| compound | symmetry | theory | result |
|---|---|---|---|
| Y6BiSe4 | Cmcm, No. 63 | r²SCAN+rVV10 | density 6.26 g/cm³; energy above competing phases 4 meV/atom; cohesive energy 5.28 eV/atom; states at Fermi level 0.55 per eV per atom |
| Sr4Ca11ZnO16 | I4/mmm, No. 139 | r²SCAN0 | density 4.04 g/cm³; energy above competing phases 82 meV/atom |